DFT results

| Formula | Space group | Case | Theory | Remark | Result |
|---|---|---|---|---|---|
| AlNaGeSe₄ | I4̄, No. 82 | - | GGA-PBEsol | - | bulk modulus K 21 GPa |
| AgCo₇Ta₄ | R3̄m, No. 166 | uniaxially strained by -3% along [11̄00] | MACE-MPA-0 (machine-learned potential) | - | mean atomic volume 13 Å3/atom |
| Sn₂Mn₂Lu | I4/mmm, No. 139 | - | SCAN+rVV10 | not the ground state | N(E) within ~0.2 eV of E_F 0.648 states/eV per atom; degree of spin polarisation around E_F -67.80 %; largest atomic spin magnetic moment 3.904 Bohr magnetons |
| AgCaF₄ | I4/mcm, No. 140 | - | GGA-PBEsol | - | N(E) within ~0.4 eV of E_F 0.437 states/eV per atom |
| GaAlSSe₂ | Cc, No. 9 | - | evGW0@r2SCAN | - | calculated bandgap 3.5 eV |
| AlCu₄Pt₂ | R3m, No. 160 | - | HSE | doubtful: it includes the strain energy of another functional's geometry | formation energy from the elements -0.2 eV atom⁻¹ |
| Sc₄SbS₂ | Cmcm, No. 63 | - | PET-OMAD-S (machine-learned potential) | - | lowest optical phonon frequency at Γ (imaginary shown as negative) 52.84 1/cm |
| CdSn₅Te₆ | C2/m, No. 12 | uniaxially strained by +3% along [010] | SG4 | - | elastic strain energy 3.489 meV per atom; uniaxial stress (tension positive) 1.295 GPa |